Within r2SCAN, InN:Ge (P6₃mc) with [Ge] = 8.9×10²⁰ cm⁻³ (2.78% of In sites) (non-SOC calculation, ordered array of neutral impurities, host at its undoped r2SCAN lattice constants) (remark: not checked against measurements) is found to have a Fermi-surface band velocity as a fraction of the undoped band's, corrected for folding by the dopant superlattice of 1, a spectral weight of the band crossing EF after unfolding of 97 %, a Ge-projected weight of the band at EF of 1.0 % and a projection of the pristine host band onto the atom the dopant replaces, at the Fermi surface of 1.1 %.

Te-substituted AlSb (F-43m, 1.56% Te occupancy on the Sb site, 2.7×10²⁰ cm⁻³) (neutral dopant repeated periodically, cell clamped at the dopant-free r2SCAN+rVV10 lattice, SO coupling ignored) was studied in r2SCAN (remark: not checked against measurements), where its Fermi-surface band velocity as a fraction of the undoped band's, corrected for folding by the dopant superlattice equals 0.99, its spectral weight of the band crossing EF after unfolding equals 92 %, its Te-projected weight of the band at EF equals 3.1 % and its projection of the pristine host band onto the atom the dopant replaces, at the Fermi surface equals 0.9 %.

α-Ga2O3 (R-3c) with Zr on 1.56% of the Ga sites (6.5×10²⁰ cm⁻³) (periodic array of neutral dopants, at the undoped r2SCAN lattice, no spin-orbit coupling) was studied in LAK on r2SCAN geometries (remark: not checked against measurements), where its Fermi-surface band velocity as a fraction of the undoped band's, corrected for folding by the dopant superlattice equals 0.98, its spectral weight of the band crossing EF after unfolding equals 98 %, its Zr-projected weight of the band at EF equals 0.4 % and its projection of the pristine host band onto the atom the dopant replaces, at the Fermi surface equals 0.9 %.

c-SrTiO₃:F (Pm-3m) with F_O on 4.17% of O sites, 2.1×10²¹ cm⁻³ (non-SOC calculation, ordered array of neutral impurities, host at its undoped r2SCAN lattice constants) was studied in HSE06 on r2SCAN geometries (remark: not checked against measurements; forms that distort the whole host were lower), where its Fermi-surface band velocity as a fraction of the undoped band's, corrected for folding by the dopant superlattice equals 0.93, its spectral weight of the band crossing EF after unfolding equals 95 %, its F-projected weight of the band at EF equals 0.1 % and its projection of the pristine host band onto the atom the dopant replaces, at the Fermi surface equals 0.1 %.

Within r2SCAN on r2SCAN+rVV10 geometries, V-doped 2H-MoTe₂ (P63/mmc) with 4.17% of Mo sites substituted (5.4×10²⁰ cm⁻³) (layered bulk, neutral dopants in a periodic supercell, undoped r2SCAN+rVV10 lattice parameters, without SOC) (remark: not checked against measurements) is found to have a Fermi-surface band velocity as a fraction of the undoped band's, corrected for folding by the dopant superlattice of 0.85, a spectral weight of the band crossing EF after unfolding of 72 %, a V-projected weight of the band at EF of 10 % and a projection of the pristine host band onto the atom the dopant replaces, at the Fermi surface of 2.9 %.

Mg-doped GaAlAs₂ (P-4m2, 1.4×10²¹ cm⁻³, 12.5% of Ga sites substituted) (neutral dopants arranged periodically in an ordered alloy, fixed undoped r2SCAN cell, without spin-orbit interaction) was studied in HSE06 on r2SCAN geometries (remark: not checked against measurements), where its Fermi-surface band velocity as a fraction of the undoped band's, corrected for folding by the dopant superlattice equals 0.93, its spectral weight of the band crossing EF after unfolding equals 85 %, its Mg-projected weight of the band at EF equals 1.3 % and its projection of the pristine host band onto the atom the dopant replaces, at the Fermi surface equals 1.9 %.

Te-doped InGaZnO₄ (R3m, 11.1% of Ga sites substituted, 1.4×10²¹ cm⁻³) (periodically doped crystal, Ga and Zn segregated by layer, neutral dopants in a Cs configuration, cell held at the pristine r2SCAN size and shape, no spin-orbit interaction) was studied in r2SCAN (remark: not checked against measurements; another form is close in energy, and other methods may prefer it), where its v_doped/v_undoped (conduction band velocity, supercell folding corrected, at the filling level for one electron per dopant) equals 0.94, its unfolded conduction-band spectral weight at the Fermi level expected for one electron per dopant equals 75 %, its proportion of conduction-band wavefunction weight on Te sites at EF assuming one electron per dopant equals 5.7 % and its CB weight on replaced host atom (undoped, at EF for n = N_dopant) equals 1.8 %.

Within LAK on r2SCAN geometries, 3C-SiC:Pb (F-43m, [Pb] = 3.0×10²¹ cm⁻³, 6.25% of Si sites) (non-SOC calculation, ordered array of neutral impurities, host at its undoped r2SCAN lattice constants) (remark: not checked against measurements) is found to have a v_doped/v_undoped (conduction band velocity, supercell folding corrected, at the filling level for one electron per dopant) of 0.97, an unfolded conduction-band spectral weight at the Fermi level expected for one electron per dopant of 94 %, a proportion of conduction-band wavefunction weight on Pb sites at EF assuming one electron per dopant of 6.2 % and a CB weight on replaced host atom (undoped, at EF for n = N_dopant) of 4.8 %.

Within r2SCAN, AlSb (space group F-43m) doped with C to 1.1×10²¹ cm⁻³ (6.25% substitution of Sb) (neutral dopant repeated periodically, cell clamped at the dopant-free r2SCAN+rVV10 lattice, SO coupling ignored) (remark: not checked against measurements) is found to have a Fermi-surface band velocity as a fraction of the undoped band's, corrected for folding by the dopant superlattice of 0.99, a spectral weight of the band crossing EF after unfolding of 79 %, a C-projected weight of the band at EF of 0.7 % and a projection of the pristine host band onto the atom the dopant replaces, at the Fermi surface of 5.4 %.

Within r2SCAN, GaN (P63mc) with Sb on 1.39% of the N sites (6.1×10²⁰ cm⁻³) (periodic array of neutral dopants, at the undoped r2SCAN lattice, no spin-orbit coupling) (remark: not checked against measurements) is found to have a v_doped/v_undoped (conduction band velocity, supercell folding corrected, at the filling level for one electron per dopant) of 0.99, an unfolded conduction-band spectral weight at the Fermi level expected for one electron per dopant of 95 %, a proportion of conduction-band wavefunction weight on Sb sites at EF assuming one electron per dopant of 0.7 % and a CB weight on replaced host atom (undoped, at EF for n = N_dopant) of 0.9 %.

Within HSE06 on r2SCAN geometries, Sb-doped Si₃Ge (P-4m2, 1.04% of Si sites substituted, 3.8×10²⁰ cm⁻³) (ordered-alloy crystal, periodically repeated neutral dopant, C2v site next to 2 Si and 2 Ge, fixed undoped r2SCAN cell, no spin–orbit coupling) (remark: not checked against measurements; another form is close in energy, and other methods may prefer it) is found to have a Fermi-surface band velocity as a fraction of the undoped band's, corrected for folding by the dopant superlattice of 1, a spectral weight of the band crossing EF after unfolding of 98 %, a Sb-projected weight of the band at EF of 2.6 % and a projection of the pristine host band onto the atom the dopant replaces, at the Fermi surface of 0.7 %.

GaAlAs2 (P-4m2) with Te on 1.56% of the As sites (3.4×10²⁰ cm⁻³) (ordered alloy, periodic array of neutral dopants, at the undoped r2SCAN lattice, no spin-orbit coupling) was studied in r2SCAN (remark: not checked against measurements), where its Fermi-surface band velocity as a fraction of the undoped band's, corrected for folding by the dopant superlattice equals 1, its spectral weight of the band crossing EF after unfolding equals 99 %, its Te-projected weight of the band at EF equals 1.5 % and its projection of the pristine host band onto the atom the dopant replaces, at the Fermi surface equals 0.6 %.

Al-substituted GaAs (F-43m, 1.56% Al occupancy on the Ga site, 3.4×10²⁰ cm⁻³) (non-SOC calculation, ordered array of neutral impurities, host at its undoped r2SCAN lattice constants) was studied in LAK on r2SCAN geometries (remark: not checked against measurements), where its v_doped/v_undoped (conduction band velocity, supercell folding corrected, at the filling level for one electron per dopant) equals 1, its unfolded conduction-band spectral weight at the Fermi level expected for one electron per dopant equals 99 %, its proportion of conduction-band wavefunction weight on Al sites at EF assuming one electron per dopant equals 0.3 % and its CB weight on replaced host atom (undoped, at EF for n = N_dopant) equals 0.9 %.

C-doped Si₃Ge (P-4m2, 1.56% of Ge sites substituted, 1.9×10²⁰ cm⁻³) (neutral dopants arranged periodically in an ordered alloy, fixed undoped r2SCAN cell, without spin-orbit interaction) was studied in r2SCAN (remark: not checked against measurements), where its v_doped/v_undoped (conduction band velocity, supercell folding corrected, at the filling level for one electron per dopant) equals 0.99, its unfolded conduction-band spectral weight at the Fermi level expected for one electron per dopant equals 98 %, its proportion of conduction-band wavefunction weight on C sites at EF assuming one electron per dopant equals 0.5 % and its CB weight on replaced host atom (undoped, at EF for n = N_dopant) equals 0.6 %.

Within TASK on r2SCAN geometries, InAlP₂ (P-4m2) with 3.12% of the P sites occupied by Te (6.8×10²⁰ cm⁻³) (neutral dopants arranged periodically in an ordered alloy, fixed undoped r2SCAN cell, without spin-orbit interaction) (remark: not checked against measurements) is found to have a Fermi-surface band velocity as a fraction of the undoped band's, corrected for folding by the dopant superlattice of 1.04, a spectral weight of the band crossing EF after unfolding of 94 %, a Te-projected weight of the band at EF of 2.3 % and a projection of the pristine host band onto the atom the dopant replaces, at the Fermi surface of 1.3 %.

Within r2SCAN, Sn-substituted AlP (F-43m, 1.56% Sn occupancy on the Al site, 3.8×10²⁰ cm⁻³) (non-SOC calculation, ordered array of neutral impurities, host at its undoped r2SCAN lattice constants) (remark: not checked against measurements) is found to have a Fermi-surface band velocity as a fraction of the undoped band's, corrected for folding by the dopant superlattice of 0.98, a spectral weight of the band crossing EF after unfolding of 97 %, a Sn-projected weight of the band at EF of 4.6 % and a projection of the pristine host band onto the atom the dopant replaces, at the Fermi surface of 0.8 %.